Calculated properties

AlCr2VS6 (space group R3) / r²SCAN / calculated bandgap energy: 0.61 eV
ZnMn2F6 (space group P42/mnm) / r2SCAN+U / average Bader charge of Zn: 1.53 e / average Bader charge of Mn: 1.66 e / average Bader charge of F: -0.81 e
Mg2V3O8 (space group C2/m) / r2SCAN+U / V–O nearest-neighbor distance: 1.84 Å / Mg–O nearest-neighbor distance: 2.05 Å
LiB13C2 (space group Imma) / r²SCAN / average Bader charge of Li: 0.91 e / average Bader charge of B: 0.34 e / average Bader charge of C: -2.64 e
NaLi3MnH6 (space group R-3m) / r²SCAN / antiferromagnetic transition temperature: 18 K / magnetic transition temperature from mean-field theory (MFT): 23 K / ΘCW: -18 K / width of the magnon spectrum: 13 meV / max. magnon speed: 5.6 km s⁻¹
Rb2PbCr2O8 (space group R-3m) / r²SCAN / density-of-states mass of conduction electrons: 5.5 m_e / 300 K effective density of conduction-band states NC: 3.3e+20 cm^-3 / energy separation to the next conduction band: 0.00 eV / hole effective mass: 6.4 m_e / hole DOS effective mass: 14 m_e / Nv at room temperature: 1.3e+21 cm^-3
Ni5Al (space group P-62m) / r²SCAN / (ρλ)_max (worst transport axis): 8.82 ×10⁻¹⁶ Ω m² / spin polarization of the current: 56 %
HfGaSi (space group Cmcm) / r²SCAN / 450 nm reflectance: 56 % / 550 nm reflectance: 48 % / 633 nm reflectance: 45 % / 650 nm reflectance: 45 %